First-principles data

Formula & System & Method & Remark & Result \\
\hline
V_O with added Cl near the a-HfO2/a-In2O3 interface & distance from interface 1 into the amorphous In2O3: 0.6 Å & HISS & one site in one model; a lower structure may be missing; not checked against measurements & passivation reaction energy referenced to Cl2 molecules, with the Fermi level at mid-gap of amorphous In2O3 (negative = exothermic) -0.27 eV; passivation reaction energy at the midgap Fermi level of amorphous In2O3, HCl consumed and 1/2 H2 formed (negative if exothermic) 0.75 eV \\
O vacancy with added Cl near the amorphous SiO2/amorphous InGaZnO4 interface (model 2) & distance from interface 1 into the amorphous InGaZnO4: 6.6 Å & r2SCAN meta-GGA & one site in one model; a nearby site is lower; a lower state of another sort isn't counted; a lower structure may be missing; not checked against measurements & passivation reaction energy referenced to Cl2 molecules, with the Fermi level at mid-gap of amorphous InGaZnO4 (negative = exothermic) -2.10 eV; passivation reaction energy at the midgap Fermi level of amorphous InGaZnO4, HCl consumed and 1/2 H2 formed (negative if exothermic) -1.13 eV \\
DB_Ge (Ge2O back-bond configuration) with added Cl near the SiO2/Ge(001) interface & 0.6 Å from interface 1 on the Ge side & HISS & one site in one model; the site was built around H, so may be tight; a lower structure may be missing; not checked against measurements & passivation reaction energy referenced to molecular Cl2 (EF at Ge mid-gap, negative = exothermic) -1.41 eV; E(products) − E(reactants) for passivation by HCl yielding 1/2 H2, with εF at germanium midgap -0.39 eV \\
an O vacancy with added Cl near the interface of amorphous Al2O3 on bixbyite In2O3(001) & 5.2 Å into the amorphous Al2O3 from interface 1 & HISS & one site in one model; a nearby site is lower; a lower state of another sort isn't counted; a lower structure may be missing; not checked against measurements & reaction energy ΔE for passivation with a reservoir of Cl2 molecules and the Fermi level in the middle of the bixbyite In2O3 band gap (exothermic if ΔE < 0) -1.14 eV; passivation reaction energy (negative if exothermic) from HCl, releasing 1/2 H2 (Fermi level at mid-gap of bixbyite In2O3) -0.12 eV \\
Si dangling bond (Si_3≡Si•) with added Cl near the HfO2/Si(001) interface & 0.7 Å into the silicon from its lower (001) interface with HfO2 (interface 2) & HISS & one site in one model; the site was built around H, so may be tight; a lower structure may be missing; the passivant also bonds to other atoms; not checked against measurements & passivation reaction energy referenced to molecular Cl2 (EF at Si mid-gap, negative = exothermic) -2.63 eV; E(products) − E(reactants) for passivation by HCl yielding 1/2 H2, with εF at silicon midgap -1.61 eV \\
an O vacancy with added Cl near the interface of amorphous Al2O3 on amorphous InGaZnO4 & 2.0 Å into the amorphous Al2O3 from interface 1 & r2SCAN meta-GGA & one site in one model; a lower structure may be missing; not checked against measurements & passivation reaction energy referenced to Cl2 molecules, with the Fermi level at mid-gap of amorphous InGaZnO4 (negative = exothermic) -1.29 eV; passivation reaction energy at the midgap Fermi level of amorphous InGaZnO4, HCl consumed and 1/2 H2 formed (negative if exothermic) -0.32 eV \\
a Si dangling bond (backed by two Si and one O) with added Cl near the interface of Al2O3 on Si(001) & 0.6 Å into the Si from interface 2, the lower (001) face of Si against Al2O3 & HSE06 hybrid DFT & one site in one model; the site was built around H, so may be tight; a lower structure may be missing; not checked against measurements & passivation reaction energy referenced to molecular Cl2 (EF at Si mid-gap, negative = exothermic) -2.76 eV; E(products) − E(reactants) for passivation by HCl yielding 1/2 H2, with εF at silicon midgap -1.78 eV \\
Si DB (Ge, O and Si back bonds) + Cl near the interface of HfO2/SiO2 with Si0.75Ge0.25(001) pseudomorphic to Si & 0.6 Å into Si0.75Ge0.25 from interface 1 (top (001) face of Si0.75Ge0.25, in contact with SiO2) & HISS & one site in one model; the site was built around H, so may be tight; a lower structure may be missing; not checked against measurements & passivation reaction energy Er (products minus reactants) using Cl2 molecules as the reference, with the Fermi level halfway between the Si0.75Ge0.25 band edges -2.63 eV; passivation reaction energy (negative if exothermic) from HCl, releasing 1/2 H2 (Fermi level at mid-gap of Si0.75Ge0.25) -1.61 eV \\